Calculated properties

DFT-r2SCAN run on TaFeNiPt (space group Pmmm) finished: imaginary dielectric function ε2 (interband only) at 3 eV = 24, imaginary dielectric function ε2 (interband only) at 5 eV = 8.5
DFT-r2SCAN run on PtCu15Zn4 (space group P4/mmm) finished: imaginary dielectric function ε2 (interband only) at 3 eV = 6.8, imaginary dielectric function ε2 (interband only) at 5 eV = 6.3
DFT-r2SCAN run on TiN finished: imaginary dielectric function ε2 (interband only) at 3 eV = 2.0, imaginary dielectric function ε2 (interband only) at 5 eV = 6.1
DFT-r2SCAN run on Fe3Rh4Ge (space group P4/mmm) finished: imaginary dielectric function ε2 (interband only) at 0.5 eV = 23, imaginary dielectric function ε2 (interband only) at 0.75 eV = 34, imaginary dielectric function ε2 (interband only) at 1 eV = 35, imaginary dielectric function ε2 (interband only) at 1.25 eV = 46, imaginary dielectric function ε2 (interband only) at 1.5 eV = 46, imaginary dielectric function ε2 (interband only) at 2 eV = 35
DFT-r2SCAN run on TiW4Cr (space group C2/m) finished: imaginary dielectric function ε2 (interband only) at 3 eV = 21, imaginary dielectric function ε2 (interband only) at 5 eV = 21
DFT-r2SCAN run on YSn3 (space group Cmcm) finished: imaginary dielectric function ε2 (interband only) at 0.5 eV = 74, imaginary dielectric function ε2 (interband only) at 0.75 eV = 48, imaginary dielectric function ε2 (interband only) at 1 eV = 44, imaginary dielectric function ε2 (interband only) at 1.25 eV = 42, imaginary dielectric function ε2 (interband only) at 1.5 eV = 35, imaginary dielectric function ε2 (interband only) at 2 eV = 22
DFT-r2SCAN run on Zr2MoAl3 (space group R-3m) finished: imaginary dielectric function ε2 (interband only) at 0.5 eV = 63, imaginary dielectric function ε2 (interband only) at 0.75 eV = 60, imaginary dielectric function ε2 (interband only) at 1 eV = 34, imaginary dielectric function ε2 (interband only) at 1.25 eV = 31, imaginary dielectric function ε2 (interband only) at 1.5 eV = 24, imaginary dielectric function ε2 (interband only) at 2 eV = 19
DFT-r2SCAN run on TiTaMnFe (space group P4mm) finished: imaginary dielectric function ε2 (interband only) at 0.5 eV = 37, imaginary dielectric function ε2 (interband only) at 0.75 eV = 22, imaginary dielectric function ε2 (interband only) at 1 eV = 20, imaginary dielectric function ε2 (interband only) at 1.25 eV = 22, imaginary dielectric function ε2 (interband only) at 1.5 eV = 27, imaginary dielectric function ε2 (interband only) at 2 eV = 32
DFT-r2SCAN run on BaSrIrO4 (space group I4mm) finished: imaginary dielectric function ε2 (interband only) at 3 eV = 2.0, imaginary dielectric function ε2 (interband only) at 5 eV = 2.3
r2SCAN+rVV10 run on SrAuSb (space group P63/mmc) finished: imaginary dielectric function ε2 (interband only) at 0.5 eV = 12, imaginary dielectric function ε2 (interband only) at 0.75 eV = 10, imaginary dielectric function ε2 (interband only) at 1 eV = 7.3, imaginary dielectric function ε2 (interband only) at 1.25 eV = 6.1, imaginary dielectric function ε2 (interband only) at 1.5 eV = 5.7, imaginary dielectric function ε2 (interband only) at 2 eV = 24
DFT-r2SCAN run on La4PdGe2 (space group I-42d) finished: imaginary dielectric function ε2 (interband only) at 0.5 eV = 33, imaginary dielectric function ε2 (interband only) at 0.75 eV = 23, imaginary dielectric function ε2 (interband only) at 1 eV = 23, imaginary dielectric function ε2 (interband only) at 1.25 eV = 24, imaginary dielectric function ε2 (interband only) at 1.5 eV = 22, imaginary dielectric function ε2 (interband only) at 2 eV = 20
DFT-r2SCAN run on LaPd4CuSb2 (space group R-3m) finished: imaginary dielectric function ε2 (interband only) at 3 eV = 8.5, imaginary dielectric function ε2 (interband only) at 5 eV = 7.6